First-principles data

crystal & symmetry & system & functional & isotropic hyperfine parameter A_iso of ¹⁴N [MHz] & axial part b of the ¹⁴N hyperfine interaction (A∥ = a_iso + 2b) [MHz] & ¹⁴N nuclear quadrupole coupling constant [MHz] & Voronoi spin population of the atom [electrons] \\
\hline
wurtzite AlN & P63mc & Li at the Al position (Li_Al), charge -1, spin 1/2, about C3v symmetry, nucleus: N with 4 Al at 1.89 to 1.91 Å, 2.88 Å from the atom with the most spin, mean of 3 alike & DD-PBE0 on HSE06 geometries & 3.57 & 2.39 & 0.19 & 0.041 \\